ytterbium orthoniobate (I4₁/amd); mBJ (remark: 4f levels left out); harmonic mean of the directional hole effective masses: 1.797 mₑ